First-principles data

## monoclinic HfO2(-111), initially bare, with O replaced by 2 Cl at 0.8 per nm², recoil ejection of HfCl from the surface, kick along the outward normal to the group HfCl as a whole with ligands that it shared with its neighbours, which has 5 Hf-O, 1 Hf-Cl and 1 Cl-Hf bonds to the surface and whose Hf lies 1.77 Å below the highest atom, 1.31 nm² cell at 0 K, one trajectory after a recoil of 19.6 eV, the departing fragment being the kicked atoms with any ligands that hung on them, less any that have broken away
r2SCAN molecular dynamics results
remark: may be off, as the trajectory didn't conserve energy well
magnetic moment within the departing fragment's atomic spheres (at 150.36 fs): 0.00 μB
magnetic moment within the departing fragment's atomic spheres (at 199.95 fs): 0.00 μB
magnetic moment within the departing fragment's atomic spheres (at 243.04 fs): 0.00 μB
magnetic moment within the departing fragment's atomic spheres (at 290.26 fs): 0.00 μB
magnetic moment within the departing fragment's atomic spheres (at 348.41 fs): 0.00 μB

## α-Al2O3(0001) originally bare, then O → 2 F substitution at 7.3 per nm², recoil ejection of AlF from the surface, kick along the outward normal to the group AlF as a whole with ligands that it shared with its neighbours, which has 2 Al-O, 3 Al-F and 1 F-Al bonds to the surface and whose Al lies 1.30 Å below the highest atom, 1.37 nm² cell at 0 K, one trajectory after a recoil of 8.921 eV, the departing fragment being the kicked atoms with any ligands that hung on them, less any that have broken away
r2SCAN molecular dynamics results
remark: may be off, as the trajectory didn't conserve energy well
magnetic moment within the departing fragment's atomic spheres (at 119.73 fs): 0.00 μB
magnetic moment within the departing fragment's atomic spheres (at 210.29 fs): 0.00 μB